Computed values

| compound | symmetry | system | functional | remark | result |
|---|---|---|---|---|---|
| YBaCuFeO₅ | No. 99 | - | r2SCAN-L | not the ground state | DOS near EF (about ±0.2 eV) 0.163 states/eV per atom; spin polarization around the Fermi energy -0.02 %; largest atomic spin magnetic moment 3.730 Bohr magnetons |
| Nb2AgC | R-3m | - | PBEsol | - | DOS near EF (about ±0.2 eV) 0.490 states/eV per atom; average Fermi velocity 4.521 10⁵ m/s; isotropic shear modulus μ (Hill approximation) 88.97 GPa; isotropic Young's modulus in the Voigt–Reuss–Hill (VRH) scheme 228.3 GPa; elastic constant C11 330.6 GPa; elastic constant C12 99.00 GPa |
| ScTi₂Ga₄ | No. 139 | - | LDA (VWN) | doubtful: the average over energy may be far from the value at the Fermi level itself, and can even change the other way | DOS near EF (about ±0.2 eV) 0.808 states/eV per atom |
| WGe | No. 198 | - | PBEsol | - | DOS near EF (about ±0.2 eV) 0.617 states/eV per atom |
| Rh₃Zn | No. 194 | in the Cu₃Zn lattice | r2SCAN | - | DOS near EF (about ±0.2 eV) 0.948 states/eV per atom |
| Ti₅Ir₄Al | No. 123 | - | r2SCAN+SOC | - | DOS near EF (about ±0.2 eV) 0.959 states/eV per atom |
| Li2Pb2PSb | R3m | - | HSE06 | - | DOS near EF (about ±0.2 eV) 0.128 states/eV per atom |
| Pb₂Hg₂S₃Se | No. 166 | - | PBEsol | - | DOS near EF (about ±0.2 eV) 0.097 states/eV per atom |